{"compound": "Bi2WO6", "space_group": "Aea2", "method": "r2SCAN+rVV10", "calculated E_gap [eV]": 2.35}
{"compound": "strontium bismuth tantalum oxide Sr2BiTaO6", "space_group": "C2/m", "method": "DFT-r2SCAN", "calculated density [g/cm³]": 7.43, "cohesive energy (E_coh) [eV atom⁻¹]": 5.84}
{"compound": "Zr2Se2S", "space_group": "R-3m", "method": "Meep, on r2SCAN+rVV10", "ER of the wire-grid polarizer (WGP) at 365 nm [dB]": 26.2, "wire-grid transmission for the passed polarisation at 365 nm [%]": 66}
{"compound": "Tb2CoGa8", "space_group": "P4/mmm", "method": "DFT-r2SCAN", "calculated density [g/cm³]": 7.97, "E_hull (compound itself excluded from the hull) [meV atom⁻¹]": 18, "DOS at E_F [per eV per atom]": 0.32}
{"compound": "Ti-W-Cu compound TiWCu", "space_group": "P4/nmm", "method": "DFT (LDA)", "bulk modulus B_0 [GPa]": 213}
{"compound": "Ag2MgGeS4", "space_group": "P-42m", "method": "DFT-r2SCAN", "volume per atom [Å³/atom]": 22.4}
{"compound": "Sr2SnO4", "space_group": "Cmce", "method": "DFT-r2SCAN", "E_f [eV atom⁻¹]": -2.64}
{"compound": "strontium iron oxide Sr3Fe2O5", "space_group": "Immm", "method": "DFT-HSE06", "E_f [eV atom⁻¹]": -2.34}
{"compound": "Ag2GeSeS2", "space_group": "Cmc21", "method": "DFT-r2SCAN", "E_f [eV atom⁻¹]": -0.28}
{"compound": "Y2Ir3Si", "space_group": "R-3m", "method": "anisotropic Eliashberg theory in r2SCAN", "superconducting transition temperature from anisotropic Eliashberg theory with the r2SCAN functional [K]": 2.8}
{"compound": "calcium indium nitride CaIn2N2", "space_group": "R-3m", "method": "DFT-r2SCAN", "r2SCAN phonon thermal conductivity in the a direction at room temperature from Boltzmann transport theory [W/(m K)]": 18.22, "b-axis lattice thermal conductivity at room temperature from the Boltzmann transport equation with r2SCAN [W/(m K)]": 18.22, "κ_L along c at room temperature (r2SCAN-BTE) [W/(m K)]": 14.37, "mean free path above which phonons carry half of the heat at room temperature (Boltzmann transport, r²SCAN) [nm]": 62.4, "isotropic average of the lattice thermal conductivity tensor at room temperature without isotopic disorder (phonon Boltzmann equation, r2SCAN meta-GGA) [W/(m K)]": 17.05, "4-phonon to total scattering rate ratio for heat-carrying modes (phonon BTE, r2SCAN, 300 K) [%]": 3.9}
{"compound": "Hf3C2N", "space_group": "Immm", "method": "r2SCAN, for the best-conducting or the mean polarisation", "remark": "above a zero of ε1 at 1.81 eV that is too damped to count", "ħω_p of the lowest plasmon (most conductive polarisation or polarisation average) [eV]": 22.04}
{"compound": "Sc3SiTe2", "space_group": "C2/m", "method": "DFT-r2SCAN", "bulk modulus B_0 [GPa]": 70}
{"compound": "Y5GeS4", "space_group": "I4/m", "method": "phonons alone in PBEsol, at 300 K", "electron λ_mfp(300 K) [nm]": 7.6}
{"compound": "Pt2Si3", "space_group": "P63/mmc", "method": "DFT-r2SCAN", "average interband ε_2 from 800 to 2500 nm": 20.6, "average C_abs/V of a small sphere in water (λ = 700–1350 nm) [μm² per μm³]": 7.4, "average C_abs/V of a small sphere in water (λ = 400–700 nm) [μm² per μm³]": 16.2}
{"compound": "praseodymium manganese silicide PrMn2Si2", "space_group": "I4/mmm", "system": "(001) surface", "method": "DFT-r2SCAN", "γ_surf [J/m2]": 1.56}
{"compound": "ordered Mg0.2Cd0.8S", "space_group": "I-4", "system": "Na_Cd center", "method": "the study of a defect (r2SCAN+rVV10, against HSE06's band edges, with one trapped carrier's self-interaction removed)", "defect formation energy at mid-gap under the most favorable growth conditions [eV]": 0.69}
{"compound": "calcium zirconium oxide Ca6ZrO8", "space_group": "Fm-3m", "method": "DFT-r2SCAN", "net magnetization [μB per atom]": 0.00}
{"compound": "Mo-Cr compound Mo5Cr11", "space_group": "Pm", "method": "r2SCAN+rVV10", "net magnetization [μB per atom]": 0.01}
{"compound": "copper magnesium aluminum selenide CuMg2AlSe4", "space_group": "I-4", "method": "r2SCAN+rVV10", "bulk modulus B_0 [GPa]": 61}
{"compound": "lithium niobium sulfide Li3NbS4", "space_group": "P-43m", "method": "r2SCAN+rVV10", "volume per atom [Å³/atom]": 26.9}
{"compound": "manganese cobalt silicide Mn2Co3Si", "space_group": "Cmmm", "system": "(132) surface", "method": "DFT-r2SCAN", "γ_surf [J/m2]": 2.34}
{"compound": "ordered Mg0.4Cd0.6Se", "space_group": "I-4m2", "method": "r2SCAN+rVV10", "maximum directional lattice thermal conductivity at room temperature from the Boltzmann transport equation with r2SCAN [W/(m K)]": 5.23}
{"compound": "Hf-Au compound Hf2Au", "space_group": "I4/mmm", "method": "DFT-r2SCAN", "bulk modulus B_0 [GPa]": 144}